Calculated properties

Task: estimate the scalar-relativistic LDA result for an isolated pair of neutral Re and Bi atoms (lowest electronic state found, spin-unrestricted) (remark: unlike r2SCAN's).
Answer: excess of α over β electrons at an interatomic distance of 0.45 Å 2, excess of α over β electrons at an interatomic distance of 1.5 Å 0.00 and excess of α over β electrons at an interatomic distance of 1.8 Å 2

Q: What does scalar-relativistic r2SCAN give for the He–Cu pair (neutral atoms, isolated) (lowest electronic state found, spin-unrestricted)?
A: The excess of α over β electrons at an interatomic distance of 0.25 Å is 1, the excess of α over β electrons at an interatomic distance of 0.3 Å is 1, the excess of α over β electrons at an interatomic distance of 0.35 Å is 1, the excess of α over β electrons at an interatomic distance of 0.4 Å is 1, the excess of α over β electrons at an interatomic distance of 0.45 Å is 1 and the excess of α over β electrons at an interatomic distance of 0.5 Å is 1.

Task: estimate the scalar-relativistic Hartree-Fock result for the Os–Bi pair (neutral atoms, isolated) (lowest electronic state found, spin-unrestricted) (remark: unlike r2SCAN's).
Answer: excess of α over β electrons at an interatomic distance of 0.45 Å 3, excess of α over β electrons at an interatomic distance of 1 Å 3, excess of α over β electrons at an interatomic distance of 1.1 Å 3, excess of α over β electrons at an interatomic distance of 1.2 Å 3, excess of α over β electrons at an interatomic distance of 1.3 Å 3 and excess of α over β electrons at an interatomic distance of 2.2 Å 5

Task: estimate the scalar-relativistic r2SCAN result for the Ne–Cr pair (neutral atoms, isolated) (lowest electronic state found, spin-unrestricted).
Answer: excess of α over β electrons at an interatomic distance of 0.125 Å 2, excess of α over β electrons at an interatomic distance of 0.15 Å 4, excess of α over β electrons at an interatomic distance of 0.2 Å 2, excess of α over β electrons at an interatomic distance of 0.25 Å 2, excess of α over β electrons at an interatomic distance of 0.3 Å 2 and excess of α over β electrons at an interatomic distance of 0.35 Å 2

Task: estimate the scalar-relativistic LDA result for the Co–Lu pair (neutral atoms, isolated) (lowest electronic state found, spin-unrestricted) (remark: unlike r2SCAN's).
Answer: excess of α over β electrons at an interatomic distance of 0.3 Å 2 and excess of α over β electrons at an interatomic distance of 2 Å 0.00

Task: estimate the scalar-relativistic r2SCAN result for the Ne–Y pair (neutral atoms, isolated) (lowest electronic state found, spin-unrestricted).
Answer: excess of α over β electrons at an interatomic distance of 0.2 Å 1, excess of α over β electrons at an interatomic distance of 0.25 Å 1, excess of α over β electrons at an interatomic distance of 0.3 Å 1, excess of α over β electrons at an interatomic distance of 0.35 Å 1, excess of α over β electrons at an interatomic distance of 0.4 Å 1 and excess of α over β electrons at an interatomic distance of 0.45 Å 1

Task: estimate the scalar-relativistic r2SCAN result for the Fe–Ir pair (neutral atoms, isolated) (lowest electronic state found, spin-unrestricted).
Answer: excess of α over β electrons at an interatomic distance of 1.3 Å 1, excess of α over β electrons at an interatomic distance of 1.4 Å 1, excess of α over β electrons at an interatomic distance of 1.5 Å 5, excess of α over β electrons at an interatomic distance of 1.6 Å 5, excess of α over β electrons at an interatomic distance of 1.8 Å 5 and excess of α over β electrons at an interatomic distance of 2 Å 5

Task: estimate the scalar-relativistic r2SCAN result for an isolated system of two neutral fluorine atoms (lowest electronic state found, spin-unrestricted).
Answer: excess of α over β electrons at an interatomic distance of 0.07 Å 0.00, excess of α over β electrons at an interatomic distance of 0.1 Å 0.00, excess of α over β electrons at an interatomic distance of 0.125 Å 0.00, excess of α over β electrons at an interatomic distance of 0.15 Å 0.00, excess of α over β electrons at an interatomic distance of 0.2 Å 2 and excess of α over β electrons at an interatomic distance of 0.25 Å 2

Q: What does scalar-relativistic r2SCAN give for the I–W pair (neutral atoms, isolated) (lowest electronic state found, spin-unrestricted)?
A: The excess of α over β electrons at an interatomic distance of 1.1 Å is 1, the excess of α over β electrons at an interatomic distance of 1.2 Å is 1, the excess of α over β electrons at an interatomic distance of 1.3 Å is 1, the excess of α over β electrons at an interatomic distance of 1.4 Å is 1, the excess of α over β electrons at an interatomic distance of 1.5 Å is 1 and the excess of α over β electrons at an interatomic distance of 1.6 Å is 3.

Task: estimate the scalar-relativistic r2SCAN result for an isolated pair of neutral Be and Hf atoms (lowest electronic state found, spin-unrestricted).
Answer: excess of α over β electrons at an interatomic distance of 1.6 Å 0.00 and excess of α over β electrons at an interatomic distance of 1.8 Å 4

Q: What does scalar-relativistic r2SCAN give for the Na–Ru pair (neutral atoms, isolated) (lowest electronic state found, spin-unrestricted)?
A: The excess of α over β electrons at an interatomic distance of 1.3 Å is 1, the excess of α over β electrons at an interatomic distance of 1.4 Å is 1, the excess of α over β electrons at an interatomic distance of 1.5 Å is 1, the excess of α over β electrons at an interatomic distance of 1.8 Å is 3, the excess of α over β electrons at an interatomic distance of 2 Å is 3 and the excess of α over β electrons at an interatomic distance of 2.2 Å is 3.

Task: estimate the scalar-relativistic r2SCAN result for the Cr–Kr pair (neutral atoms, isolated) (lowest electronic state found, spin-unrestricted).
Answer: excess of α over β electrons at an interatomic distance of 1.3 Å 4, excess of α over β electrons at an interatomic distance of 1.4 Å 4, excess of α over β electrons at an interatomic distance of 1.5 Å 4, excess of α over β electrons at an interatomic distance of 1.6 Å 4, excess of α over β electrons at an interatomic distance of 1.8 Å 6 and excess of α over β electrons at an interatomic distance of 2 Å 6

Q: What does scalar-relativistic r2SCAN give for the H–Fe pair (neutral atoms, isolated) (lowest electronic state found, spin-unrestricted)?
A: The excess of α over β electrons at an interatomic distance of 0.05 Å is 3, the excess of α over β electrons at an interatomic distance of 0.07 Å is 3, the excess of α over β electrons at an interatomic distance of 0.1 Å is 3, the excess of α over β electrons at an interatomic distance of 0.125 Å is 3, the excess of α over β electrons at an interatomic distance of 0.15 Å is 3 and the excess of α over β electrons at an interatomic distance of 0.2 Å is 3.

Q: What does scalar-relativistic r2SCAN give for the Sr–Cs pair (neutral atoms, isolated) (lowest electronic state found, spin-unrestricted)?
A: The excess of α over β electrons at an interatomic distance of 0.8 Å is 1, the excess of α over β electrons at an interatomic distance of 0.9 Å is 1, the excess of α over β electrons at an interatomic distance of 1 Å is 1, the excess of α over β electrons at an interatomic distance of 1.1 Å is 1, the excess of α over β electrons at an interatomic distance of 1.2 Å is 1 and the excess of α over β electrons at an interatomic distance of 1.3 Å is 1.

Task: estimate the scalar-relativistic CCSD(T) result for the Ag–Hf pair (neutral atoms, isolated) (lowest electronic state found, spin-unrestricted) (remark: unlike r2SCAN's).
Answer: excess of α over β electrons at an interatomic distance of 1.8 Å 1, excess of α over β electrons at an interatomic distance of 2 Å 1 and excess of α over β electrons at an interatomic distance of 2.2 Å 1

Task: estimate the scalar-relativistic r2SCAN result for the K–Lu pair (neutral atoms, isolated) (lowest electronic state found, spin-unrestricted).
Answer: excess of α over β electrons at an interatomic distance of 0.7 Å 0.00, excess of α over β electrons at an interatomic distance of 0.8 Å 0.00, excess of α over β electrons at an interatomic distance of 0.9 Å 0.00, excess of α over β electrons at an interatomic distance of 1 Å 2, excess of α over β electrons at an interatomic distance of 1.5 Å 2 and excess of α over β electrons at an interatomic distance of 1.6 Å 2

Q: What does scalar-relativistic r2SCAN give for the Zn–Tc pair (neutral atoms, isolated) (lowest electronic state found, spin-unrestricted)?
A: The excess of α over β electrons at an interatomic distance of 0.3 Å is 1, the excess of α over β electrons at an interatomic distance of 0.35 Å is 1, the excess of α over β electrons at an interatomic distance of 0.4 Å is 1, the excess of α over β electrons at an interatomic distance of 0.45 Å is 1, the excess of α over β electrons at an interatomic distance of 0.5 Å is 1 and the excess of α over β electrons at an interatomic distance of 0.6 Å is 1.

Q: What does scalar-relativistic r2SCAN give for the H–La pair (neutral atoms, isolated) (lowest electronic state found, spin-unrestricted)?
A: The excess of α over β electrons at an interatomic distance of 0.45 Å is 0.00, the excess of α over β electrons at an interatomic distance of 0.7 Å is 0.00, the excess of α over β electrons at an interatomic distance of 0.8 Å is 0.00, the excess of α over β electrons at an interatomic distance of 0.9 Å is 0.00, the excess of α over β electrons at an interatomic distance of 1 Å is 0.00 and the excess of α over β electrons at an interatomic distance of 1.1 Å is 0.00.

Q: What does scalar-relativistic r2SCAN give for an isolated pair of neutral C and Bi atoms (lowest electronic state found, spin-unrestricted)?
A: The excess of α over β electrons at an interatomic distance of 0.2 Å is 1, the excess of α over β electrons at an interatomic distance of 0.25 Å is 1, the excess of α over β electrons at an interatomic distance of 0.3 Å is 1, the excess of α over β electrons at an interatomic distance of 0.35 Å is 1, the excess of α over β electrons at an interatomic distance of 0.4 Å is 1 and the excess of α over β electrons at an interatomic distance of 0.45 Å is 1.

Task: estimate the scalar-relativistic r2SCAN result for the Li–W pair (neutral atoms, isolated) (lowest electronic state found, spin-unrestricted).
Answer: excess of α over β electrons at an interatomic distance of 1.5 Å 1, excess of α over β electrons at an interatomic distance of 1.6 Å 5, excess of α over β electrons at an interatomic distance of 1.8 Å 5, excess of α over β electrons at an interatomic distance of 2 Å 5 and excess of α over β electrons at an interatomic distance of 2.2 Å 5

Task: estimate the scalar-relativistic ωB97M-V result for the Cr–Bi pair (neutral atoms, isolated) (lowest electronic state found, spin-unrestricted) (remark: unlike r2SCAN's).
Answer: excess of α over β electrons at an interatomic distance of 1.5 Å 3 and excess of α over β electrons at an interatomic distance of 1.6 Å 3

Q: What does scalar-relativistic MP2 give for the Mn–Y pair (neutral atoms, isolated) (lowest electronic state found, spin-unrestricted) (remark: less sure, as one determinant describes the pair poorly; unlike r2SCAN's)?
A: The excess of α over β electrons at an interatomic distance of 0.7 Å is 2, the excess of α over β electrons at an interatomic distance of 1.6 Å is 0.00, the excess of α over β electrons at an interatomic distance of 1.8 Å is 0.00 and the excess of α over β electrons at an interatomic distance of 2 Å is 4.

Task: estimate the scalar-relativistic r2SCAN result for an isolated pair of neutral Li and Ge atoms (lowest electronic state found, spin-unrestricted).
Answer: excess of α over β electrons at an interatomic distance of 0.7 Å 1, excess of α over β electrons at an interatomic distance of 0.8 Å 1, excess of α over β electrons at an interatomic distance of 0.9 Å 1, excess of α over β electrons at an interatomic distance of 1 Å 1, excess of α over β electrons at an interatomic distance of 1.1 Å 1 and excess of α over β electrons at an interatomic distance of 1.2 Å 1

Task: estimate the scalar-relativistic r2SCAN result for the Ir–Tl pair (neutral atoms, isolated) (lowest electronic state found, spin-unrestricted).
Answer: excess of α over β electrons at an interatomic distance of 1.8 Å 2, excess of α over β electrons at an interatomic distance of 2 Å 2, excess of α over β electrons at an interatomic distance of 2.2 Å 2 and excess of α over β electrons at an interatomic distance of 2.4 Å 2

Q: What does scalar-relativistic r2SCAN give for the Se–Ir pair (neutral atoms, isolated) (lowest electronic state found, spin-unrestricted)?
A: The excess of α over β electrons at an interatomic distance of 0.35 Å is 1, the excess of α over β electrons at an interatomic distance of 0.4 Å is 1, the excess of α over β electrons at an interatomic distance of 0.45 Å is 1, the excess of α over β electrons at an interatomic distance of 0.5 Å is 1, the excess of α over β electrons at an interatomic distance of 0.6 Å is 1 and the excess of α over β electrons at an interatomic distance of 0.7 Å is 1.

Q: What does scalar-relativistic r2SCAN give for the Be–In pair (neutral atoms, isolated) (lowest electronic state found, spin-unrestricted)?
A: The excess of α over β electrons at an interatomic distance of 0.9 Å is 3, the excess of α over β electrons at an interatomic distance of 1 Å is 3, the excess of α over β electrons at an interatomic distance of 1.1 Å is 3, the excess of α over β electrons at an interatomic distance of 1.2 Å is 3, the excess of α over β electrons at an interatomic distance of 1.3 Å is 3 and the excess of α over β electrons at an interatomic distance of 1.4 Å is 3.

Task: estimate the scalar-relativistic r2SCAN result for the S–Sc pair (neutral atoms, isolated) (lowest electronic state found, spin-unrestricted).
Answer: excess of α over β electrons at an interatomic distance of 0.45 Å 1, excess of α over β electrons at an interatomic distance of 0.5 Å 1, excess of α over β electrons at an interatomic distance of 0.6 Å 3, excess of α over β electrons at an interatomic distance of 0.7 Å 5, excess of α over β electrons at an interatomic distance of 0.8 Å 3 and excess of α over β electrons at an interatomic distance of 0.9 Å 3

Q: What does scalar-relativistic r2SCAN give for the Zr–La pair (neutral atoms, isolated) (lowest electronic state found, spin-unrestricted) (remark: spin-contaminated, so the true ground state's may differ)?
A: The excess of α over β electrons at an interatomic distance of 2.2 Å is 1 and the excess of α over β electrons at an interatomic distance of 2.4 Å is 1.

Q: What does scalar-relativistic r2SCAN give for the Ga–Sn pair (neutral atoms, isolated) (lowest electronic state found, spin-unrestricted)?
A: The excess of α over β electrons at an interatomic distance of 1.4 Å is 1, the excess of α over β electrons at an interatomic distance of 1.5 Å is 1, the excess of α over β electrons at an interatomic distance of 1.6 Å is 1, the excess of α over β electrons at an interatomic distance of 1.8 Å is 1, the excess of α over β electrons at an interatomic distance of 2 Å is 1 and the excess of α over β electrons at an interatomic distance of 2.2 Å is 3.

Task: estimate the scalar-relativistic MP2 result for the N–Fe pair (neutral atoms, isolated) (lowest electronic state found, spin-unrestricted) (remark: unlike r2SCAN's).
Answer: excess of α over β electrons at an interatomic distance of 1.3 Å 1 and excess of α over β electrons at an interatomic distance of 1.4 Å 1

Q: What does scalar-relativistic r2SCAN give for the Ge–Sr pair (neutral atoms, isolated) (lowest electronic state found, spin-unrestricted)?
A: The excess of α over β electrons at an interatomic distance of 0.7 Å is 4, the excess of α over β electrons at an interatomic distance of 0.8 Å is 0.00, the excess of α over β electrons at an interatomic distance of 0.9 Å is 0.00, the excess of α over β electrons at an interatomic distance of 1 Å is 0.00, the excess of α over β electrons at an interatomic distance of 1.1 Å is 0.00 and the excess of α over β electrons at an interatomic distance of 1.2 Å is 0.00.

Task: estimate the scalar-relativistic r2SCAN result for an isolated system of two neutral indium atoms (lowest electronic state found, spin-unrestricted) (remark: spin-contaminated, so the true ground state's may differ).
Answer: excess of α over β electrons at an interatomic distance of 0.5 Å 0.00 and excess of α over β electrons at an interatomic distance of 1.1 Å 0.00